Computed values

(001)-oriented Rh surface, t_film = 9.4 Å by optB88-vdW (remark: doubtful: it includes the strain energy of another functional's geometry) -> surface energy 2.65 J/m²